Computed values

formula, system, method, remark, incorporation energy relative to the isolated gas species (negative if bound) [eV]
a-As2Se3, "one NO molecule, at the minimum-energy site of one simulation cell, centre 2.7 Å from the closest atom of the guest-free glass, closest contact N···Se = 2.91 Å", r²SCAN on r²SCAN+rVV10 geometries, not checked against measurements; a learned potential made the glass; the search can miss sites where the gas takes an electron or reacts, -0.06